{"compound": "magnesium monoxide", "system": "O(i), total magnetic moment 0 μB for q = 0 and 1 μB for q = -1", "method": "hybrid DFT (HSE06)", "remark": "one charge is never the lowest (negative U); such barriers missed their lab check, and real ones can be far lower", "classical barrier for hole capture at charge state -1 (configuration-coordinate diagram) [eV]": 0.76}
{"compound": "wurtzite GaN", "space_group": "P63mc", "system": "interstitial H next to interstitial N, net spin 1 μB at charge +1 and 0 μB at charge 0", "method": "hybrid DFT (HSE06)", "remark": "such barriers missed their lab check, and real ones can be far lower", "ΔEb for electron capture, q = +1 (classical, from potential energy curves along the configuration coordinate) [eV]": 0.21, "non-radiative electron-capture barrier by Marcus theory, starting from charge state +1 [eV]": 0.10, "classical barrier for hole capture at charge state 0 (configuration-coordinate diagram) [eV]": 0.16, "hole capture barrier from Marcus theory (initial charge state 0) [eV]": 0.20}
{"compound": "anatase TiO2", "space_group": "I41/amd", "system": "N on O's site, net spin 1 μB at charge +6 and 0 μB at charge +5, in a metastable form at charge +5", "method": "hybrid DFT (HSE06)", "remark": "it has rearranged away from the named sites; one charge is never the lowest (negative U); an unsure charge correction; the host also self-traps holes; such barriers missed their lab check, and real ones can be far lower", "classical barrier for hole capture at charge state +5 (configuration-coordinate diagram) [eV]": 0.00, "hole capture barrier from Marcus theory (initial charge state +5) [eV]": 0.00}
{"compound": "β-Si3N4", "space_group": "P63/m", "system": "Al on Si's site next to O on N's site, on the N site with 3 Si neighbours at a mean 1.73 Å, net spin 0 μB at charge 0 and 1 μB at charge -1", "method": "DFT (r2SCAN)", "remark": "one charge is never the lowest (negative U); one vibration describes it poorly; from an extrapolated curve; such barriers missed their lab check, and real ones can be far lower", "ΔEb for electron capture, q = 0 (classical, from potential energy curves along the configuration coordinate) [eV]": 0.92, "non-radiative electron-capture barrier by Marcus theory, starting from charge state 0 [eV]": 0.52, "hole capture barrier from Marcus theory (initial charge state -1) [eV]": 0.26}
{"compound": "bixbyite In2O3", "space_group": "Ia-3", "system": "N on O's site next to interstitial H, net spin 1 μB at charge +1 and 0 μB at charge 0, in a metastable form at charge +1", "method": "hybrid DFT (HSE06)", "remark": "one charge is never the lowest (negative U); the host also self-traps holes; from an extrapolated curve; such barriers missed their lab check, and real ones can be far lower", "classical barrier for hole capture at charge state 0 (configuration-coordinate diagram) [eV]": 0.00}
{"compound": "hafnium(IV) oxide", "space_group": "No. 29", "system": "In(Hf), total magnetic moment 2 μB for q = +1 and 1 μB for q = 0", "method": "HISS", "remark": "the same atoms are lower as another defect; such barriers missed their lab check, and real ones can be far lower", "classical barrier for hole capture at charge state 0 (configuration-coordinate diagram) [eV]": 0.03, "hole capture barrier from Marcus theory (initial charge state 0) [eV]": 0.03}
{"compound": "bixbyite yttrium sesquioxide", "system": "Ni(Y), yttrium site having 6 oxygen neighbours, mean distance 2.28 Å, excess of spin-up over spin-down worth 0 μB at charge +1 and 1 μB at charge 0", "method": "DD-r2SCAN", "remark": "the host also self-traps holes; from an extrapolated curve; such barriers missed their lab check, and real ones can be far lower", "classical barrier for hole capture at charge state 0 (configuration-coordinate diagram) [eV]": 0.05}
{"compound": "wurtzite AlN", "space_group": "P63mc", "system": "C on Al's site, net spin 0 μB at charge -1 and 1 μB at charge -2, in a metastable form at charge -1", "method": "DD-r2SCAN", "remark": "it has rearranged away from the named sites; one charge is never the lowest (negative U); one vibration describes it poorly; such barriers missed their lab check, and real ones can be far lower", "ΔEb for electron capture, q = -1 (classical, from potential energy curves along the configuration coordinate) [eV]": 0.44}